First-principles data

* MgSeO3 (magnesium selenite) [R-3, rhombohedral]: vdW-DF3-opt2 computed excess of a free layer's least direct gap over its band gap 0.00 eV, depth of a free layer's highest filled level below the vacuum's 6.05 eV, step in the vacuum level across a free layer 0.00 eV, computed excess of a free layer's band gap over the crystal's 0.80 eV, net moment of a free layer 0 μB per nm²
* U3ON2 [C2/m, monoclinic]: DFT-r2SCAN largest atomic moment 1.63 μB, magnetisation 0.00 T, size of the spin polarisation at Fermi level 0.0 %, lead of parallel spins over the best other order -23 meV per magnetic atom
* NiAs-type TiSb [P63/mmc]: PBEsol with the coupling to phonons Sommerfeld coefficient γ 6.07 mJ/(mol K²)
* LiSnTe2 [I41/amd, tetragonal]: DFT-r2SCAN net moment 0.0 μB/atom
* RhNbO4 [Cmm2, orthorhombic]: DFT-HSE06 computed least direct gap 2.08 eV
* Cs2CaMgF6 [Fm-3m, cubic]: the Bethe-Salpeter equation (on r2SCAN's bands) binding energy of the lowest singlet exciton by the Bethe-Salpeter equation 1.525 eV, height of the first bright exciton above the lowest singlet 206 meV, separation of the lowest singlet from the first that isn't dark 206 meV, total oscillator strength of the first bright exciton 28.06 per nm³, best-polarised oscillator strength of the first bright exciton 28.1 per nm³, height of the lowest singlet exciton above the lowest triplet 222.1 meV
* K2CrP2 [Ibam, orthorhombic]: a learned potential, which relaxed it where DFT didn't volume, as a learned potential alone relaxes it 25.97 Å³ per atom, formation energy, as a learned potential alone relaxes it -0.427 eV per atom, energy above rivals, as a learned potential alone relaxes it 9 meV per atom
* PuB2C2 [P4/mbm]: DFT-r2SCAN energy of formation -0.4 eV/atom
* Rb2Ba2Bi4O11 [Pmm2]: DFT-r2SCAN volume 17 Å³/atom
* ordered Rb1.5Na0.5HfS3 [C2/m, monoclinic]: DFT-r2SCAN density 4.55 g/cm³, cohesive energy 4.52 eV/atom
* K3MoS3 [P-62m, hexagonal]: r2SCAN+rVV10 energy of formation -1.1 eV/atom
* LaB3C3 [Pm-3n], no spin: DFT-PBE shear modulus 210 GPa, Young's modulus 491 GPa
* LaNiP [P-6m2, hexagonal]: DFT-r2SCAN bulk modulus 112 GPa
* Ba3OsN3 [P63/m, hexagonal]: DFT-r2SCAN energy of hydrolysis to NH3 -3.21 eV per H₂O
* Cs2Cu3O4 [R-3m, rhombohedral]: DFT-r2SCAN volume 18 Å³/atom
* Mg2Ni6BH [P4/mmm, tetragonal]: DFT-r2SCAN energy of formation -0.2 eV/atom